SrMgPt4Sn2 in R-3m; DFT (r2SCAN); a: 4.508 Å; c-axis lattice parameter: 27.56 Å; density: 11.60 g/cc; average nearest-neighbor distance: 2.717 Å; shortest Sr–neighbor distance in the first coordination shell: 3.304 Å; longest Sr–neighbour distance in the first coordination sphere: 3.799 Å
Cu2GaAlO4 in P-3m1, trigonal, -0.8% biaxial strain in the (0001) plane; DFT (r2SCAN); a: 2.884 Å; c-axis lattice parameter: 11.44 Å; density: 5.800 g/cc; average nearest-neighbor distance: 1.881 Å; shortest Ga–neighbor distance in the first coordination shell: 1.965 Å; longest Ga–neighbour distance in the first coordination sphere: 1.965 Å